DFT results

r2SCAN gives Bi diffusing by the vacancy mechanism in Hf1 N1 (Fm-3m) (on Hf's site, paired with a vacancy of Hf, rich limits set by the pure elements or spontaneous vacancies, ignoring other compounds) (remark: this method missed its lab check; diffusion in real samples may be far faster) an activation energy of diffusion with equilibrium vacancies, Hf-rich of 4.90 eV and an activation energy of diffusion with equilibrium vacancies, N-rich of 4.02 eV. r2SCAN predicts that Pt diffusing by the vacancy mechanism in Al1 Sc1 (Pm-3m) (on Al's site, paired with a vacancy of Al, rich limits set by the pure elements or spontaneous vacancies, ignoring other compounds) (remark: this method missed its lab check; the whole cell distorts, so it may depend on the cell's size; an upper bound; diffusion in real samples may be far faster) has an activation energy of diffusion with equilibrium vacancies, Sc-rich of 2.91 eV and an activation energy of diffusion with equilibrium vacancies, Al-rich of 3.90 eV. r2SCAN predicts that Au diffusing by the vacancy mechanism in W (Pm-3n) (on W's site, paired with a vacancy of W) (remark: this method missed its lab check on differences between solutes) has an intrinsic diffusion activation energy (equilibrium vacancies) of 6.73 eV and a diffusion activation energy at constant vacancy concentration of 2.97 eV. optB86b-vdW on r²SCAN geometries predicts that Ga diffusing by the vacancy mechanism in Mo1 N1 (Pnma) (on Mo's site, paired with a vacancy of Mo, axes b < c < a, rich limits set by the pure elements or spontaneous vacancies, ignoring other compounds) (remark: the same calculation in r2SCAN missed its lab check; the perfect host can distort, which makes this less sure; a structure wasn't relaxed in its final electronic state; diffusion in real samples may be far faster) has an activation energy of diffusion with equilibrium vacancies, Mo-rich of 3.78 eV and an activation energy of diffusion with equilibrium vacancies, N-rich of 2.71 eV. RPBE on r²SCAN geometries gives K diffusing by the vacancy mechanism in Mo3 Si1 (Pm-3n) (on Mo's site, paired with a vacancy of Mo, rich limits set by the pure elements or spontaneous vacancies, ignoring other compounds) (remark: the same calculation in r2SCAN missed its lab check; diffusion in real samples may be far faster) an activation energy of diffusion with equilibrium vacancies, Mo-rich of 3.78 eV and an activation energy of diffusion with equilibrium vacancies, Si-rich of 3.37 eV. PBEsol on r²SCAN geometries predicts that Hf diffusing by the vacancy mechanism in Si2 Ta1 (P6222) (on Ta's site, paired with a vacancy of Ta, rich limits set by the pure elements or spontaneous vacancies, ignoring other compounds) (remark: the same calculation in r2SCAN missed its lab check; an upper bound; diffusion in real samples may be far faster) has an activation energy of diffusion with equilibrium vacancies, Ta-rich of 8.88 eV and an activation energy of diffusion with equilibrium vacancies, Si-rich of 7.13 eV. optB86b-vdW on r²SCAN geometries gives Pt diffusing by the vacancy mechanism in Al1 Rh1 (Pm-3m) (on Rh's site, paired with a vacancy of Rh, rich limits set by the pure elements or spontaneous vacancies, ignoring other compounds) (remark: the same calculation in r2SCAN missed its lab check; an upper bound; diffusion in real samples may be far faster) an activation energy of diffusion with equilibrium vacancies, Rh-rich of 4.90 eV and an activation energy of diffusion with equilibrium vacancies, Al-rich of 3.17 eV. RPBE on r²SCAN geometries gives Rh diffusing by the vacancy mechanism in Ru1 Si1 (Pm-3m) (on Si's site, paired with a vacancy of Si, rich limits set by the pure elements or spontaneous vacancies, ignoring other compounds) (remark: the same calculation in r2SCAN missed its lab check; an upper bound; diffusion in real samples may be far faster) an activation energy of diffusion with equilibrium vacancies, Ru-rich of 1.90 eV and an activation energy of diffusion with equilibrium vacancies, Si-rich of 2.37 eV. optB86b-vdW on r²SCAN geometries predicts that Os diffusing by the vacancy mechanism in N3 Nb4 (I4/mmm) (on Nb's site, paired with a vacancy of Nb, rich limits set by the pure elements or spontaneous vacancies, ignoring other compounds) (remark: the same calculation in r2SCAN missed its lab check; diffusion in real samples may be far faster) has an activation energy of diffusion with equilibrium vacancies, Nb-rich of 5.02 eV and an activation energy of diffusion with equilibrium vacancies, N-rich of 3.01 eV. RPBE on r²SCAN geometries predicts that Bi migration by the vacancy mechanism in NiSi (Pnma) (on Si's site, paired with a vacancy of Si, axes b < a < c, rich limits set by the pure elements or spontaneous vacancies, ignoring other compounds) (remark: the same calculation in r2SCAN missed its lab check; diffusion in real samples may be far faster) has an activation energy of diffusion with equilibrium vacancies, Ni-rich of 1.26 eV and an activation energy of diffusion with equilibrium vacancies, Si-rich of 2.18 eV. r2SCAN predicts that Si migration by the vacancy mechanism in MoP (P-6m2) (on Mo's site, paired with a vacancy of Mo, rich limits set by the pure elements or spontaneous vacancies, ignoring other compounds) (remark: this method missed its lab check; a structure wasn't relaxed in its final electronic state; diffusion in real samples may be far faster) has an activation energy of diffusion with equilibrium vacancies, Mo-rich of 5.15 eV and an activation energy of diffusion with equilibrium vacancies, P-rich of 3.73 eV. RPBE on r²SCAN geometries predicts that W diffusing by the vacancy mechanism in Al1 C1 Ti2 (P63/mmc) (starting from W on Al's site and a vacancy of Al, whose lowest pair has W moved to Ti's site) (remark: the same calculation in r2SCAN missed its lab check; diffusion in real samples may be far faster) has an E_a for diffusion, equilibrium c_v, vs. bulk Al of 3.48 eV.